When Al(C2H5)3I* + ScI2* -> Al(C2H5)2I* + Sc(C2H5)I2* on Al/Sc-terminated Al3Sc (111) is calculated with harmonic transition-state theory on optB88-vdW//rev-vdW-DF2 (remark: the same calculation in rev-vdW-DF2 missed its lab check on barriers; the saddle is only one stage's, and another may be higher; DFT didn't follow the whole path), the log10 of the forward rate coefficient in s⁻¹ per surface site at 200 °C, for unit coverages of the reactants is 8.6, the log10 of the forward rate coefficient in s⁻¹ per surface site at 300 °C, for unit coverages of the reactants is 9.3 and the log10 of the forward rate coefficient in s⁻¹ per surface site at 400 °C, for unit coverages of the reactants is 9.8.

We ran harmonic transition-state theory on RPBE//rev-vdW-DF2 on the reaction NiCl2* + SiI3* → NiCl* + SiClI3* on Ni-terminated δ-Ni2Si(100) (axes b < a < c) (remark: the path may rise further; only an estimate, as no saddle converged; further bonds break past the saddle) and found that its log10 of the forward rate coefficient in s⁻¹ per surface site at 200 °C, for unit coverages of the reactants is -0.7, its log10 of the forward rate coefficient in s⁻¹ per surface site at 300 °C, for unit coverages of the reactants is 1.8, its log10 of the forward rate coefficient in s⁻¹ per surface site at 400 °C, for unit coverages of the reactants is 3.5 and its log10 of the reverse rate constant in s⁻¹ at 300 °C, per site at unit coverages is 12.1.

We ran harmonic transition-state theory on optB88-vdW//rev-vdW-DF2 on the step with initial state cyclo[C(C(CH2)(CH3))CHCHC(CH3)(O)CHCH]* and final state cyclo[C(C(CH)(CH3))CHCHC(CH3)(O)CHCH]* + H* on Ru (10-11) (remark: the same calculation in rev-vdW-DF2 missed its lab check on barriers) and found that its log10 of the rate constant of the forward reaction in s⁻¹ at 200 °C is 6.3, its log10 of the rate constant of the forward reaction in s⁻¹ at 300 °C is 7.5, its log10 of the rate constant of the forward reaction in s⁻¹ at 400 °C is 8.3 and its log10 of the reverse rate constant in s⁻¹ at 300 °C, per site at unit coverages is 6.6.

We ran harmonic transition-state theory on rev-vdW-DF2 on SiO* dissociation to O* and Si* on the Si-terminated (112) surface of tetragonal MoSi2 (remark: this method missed its lab check on barriers; the surface itself rearranges) and found that its log10 of the rate constant of the forward reaction in s⁻¹ at 200 °C is 3.8, its log10 of the rate constant of the forward reaction in s⁻¹ at 300 °C is 5.3 and its log10 of the rate constant of the forward reaction in s⁻¹ at 400 °C is 6.4.

When the breakup of surface-bound SiCl4 into surface-bound SiCl3 and Cl fragments on (021)-oriented, Si-terminated C49 TiSi2 (crystal axes chosen so that a < c < b) is calculated with harmonic transition-state theory on r2SCAN+rVV10//rev-vdW-DF2 (remark: the same calculation in rev-vdW-DF2 missed its lab check on barriers; DFT didn't follow the whole path), the log10 of the rate constant of the forward reaction in s⁻¹ at 200 °C is 5.7, the log10 of the rate constant of the forward reaction in s⁻¹ at 300 °C is 6.8, the log10 of the rate constant of the forward reaction in s⁻¹ at 400 °C is 7.6, the log10 of the reverse rate constant in s⁻¹ at 300 °C, per site at unit coverages is -4.3 and the common logarithm of the reaction probability per molecule striking the surface from the gas at 300 °C is -6.1.

When *Mo(OH)Cl4 → *MoOCl4 + *H over Mo(110) is calculated with harmonic transition-state theory on RPBE//rev-vdW-DF2 (remark: further bonds break past the saddle), the log10 of the rate constant of the forward reaction in s⁻¹ at 200 °C is 6.3, the log10 of the rate constant of the forward reaction in s⁻¹ at 300 °C is 7.5, the log10 of the rate constant of the forward reaction in s⁻¹ at 400 °C is 8.5 and the log10 of the reverse rate constant in s⁻¹ at 300 °C, per site at unit coverages is -1.7.

We ran harmonic transition-state theory on r2SCAN+rVV10//rev-vdW-DF2 on the reaction Ir(Me-amd)* → Ir(CH3NC(CH3)NCH2)* + H* on Al/Ir-terminated IrAl(110) (Me-amd: N,N'-dimethylacetamidinate) (remark: the same calculation in rev-vdW-DF2 missed its lab check on barriers) and found that its log10 of the rate constant of the forward reaction in s⁻¹ at 200 °C is 8.4, its log10 of the rate constant of the forward reaction in s⁻¹ at 300 °C is 9.0, its log10 of the rate constant of the forward reaction in s⁻¹ at 400 °C is 9.4 and its log10 of the reverse rate constant in s⁻¹ at 300 °C, per site at unit coverages is 5.6.

We ran harmonic transition-state theory on RPBE//rev-vdW-DF2 on the reaction CH3CHCH2* + O* → CH2CHCH2* + OH* on Cu(111) (remark: a lower minimum lies just before the saddle) and found that its log10 of the forward rate coefficient in s⁻¹ per surface site at 200 °C, for unit coverages of the reactants is 9.1, its log10 of the forward rate coefficient in s⁻¹ per surface site at 300 °C, for unit coverages of the reactants is 9.6 and its log10 of the forward rate coefficient in s⁻¹ per surface site at 400 °C, for unit coverages of the reactants is 10.0.

When *CH3NHCH2 → *CH3NHCH + *H over Ir(111) is calculated with harmonic transition-state theory on rev-vdW-DF2 (remark: this method missed its lab check on barriers), the log10 of the rate constant of the forward reaction in s⁻¹ at 200 °C is 9.3, the log10 of the rate constant of the forward reaction in s⁻¹ at 300 °C is 9.9, the log10 of the rate constant of the forward reaction in s⁻¹ at 400 °C is 10.4 and the log10 of the reverse rate constant in s⁻¹ at 300 °C, per site at unit coverages is 7.2.

We ran harmonic transition-state theory on RPBE//rev-vdW-DF2 on Ta(HF)NF2* → TaNF2* + HF* on the N-terminated ε-TaN(10-11) surface (remark: freeing the products takes more than this barrier; a reactant or product has no intact minimum; further bonds break past the saddle) and found that its log10 of the rate constant of the forward reaction in s⁻¹ at 200 °C is 12.5, its log10 of the rate constant of the forward reaction in s⁻¹ at 300 °C is 12.6 and its log10 of the rate constant of the forward reaction in s⁻¹ at 400 °C is 12.6.

We ran harmonic transition-state theory on optB88-vdW//rev-vdW-DF2 on loss of one H atom from adsorbed C2H6 to the surface, forming C2H5* and H*, on Al-terminated CuAl2(001) (θ phase) (remark: the same calculation in rev-vdW-DF2 missed its lab check on barriers) and found that its log10 of the rate constant of the forward reaction in s⁻¹ at 200 °C is -2.4, its log10 of the rate constant of the forward reaction in s⁻¹ at 300 °C is -0.1, its log10 of the rate constant of the forward reaction in s⁻¹ at 400 °C is 1.6, its log10 of the reverse rate constant in s⁻¹ at 300 °C, per site at unit coverages is 1.9 and its common logarithm of the reaction probability per molecule striking the surface from the gas at 300 °C is -11.7.

When the reaction SiBr4* → SiBr3* + Br* on Si-terminated TaSi2(10-12) is calculated with harmonic transition-state theory on rev-vdW-DF2 (remark: this method missed its lab check on barriers), the log10 of the rate constant of the forward reaction in s⁻¹ at 200 °C is 9.3, the log10 of the rate constant of the forward reaction in s⁻¹ at 300 °C is 9.9, the log10 of the rate constant of the forward reaction in s⁻¹ at 400 °C is 10.3, the log10 of the reverse rate constant in s⁻¹ at 300 °C, per site at unit coverages is -2.7 and the common logarithm of the reaction probability per molecule striking the surface from the gas at 300 °C is -2.6.